Simulation summary

With r2SCAN+U, we obtain for tetragonal RbBa2V2F11 (#139) a largest spin moment within a sphere of 1.52 μB. Calculations on triclinic HgIn2UI6 (#1) with r2SCAN+U yield a largest spin moment within a sphere of 2.07 μB.